Simulation summary

Within r²SCAN, intermetallic CaMg2Ga4 (C2/c, monoclinic) is found to have an ε′(633 nm) of -2.1 and an ε″(633 nm) of 23.
intermetallic Na6Au7Cd16 (Fm-3m, cubic) was studied in r²SCAN, where its ε′(633 nm) equals -18 and its ε″(633 nm) equals 18.
Within r²SCAN, YScRh2 (P4/mmm) is found to have an ε′(633 nm) of -4.8 and an ε″(633 nm) of 10.
intermetallic ScZrCu4Ga2 (P-6m2, hexagonal) was studied in r²SCAN, where its ε′(633 nm) equals 11 and its ε″(633 nm) equals 16.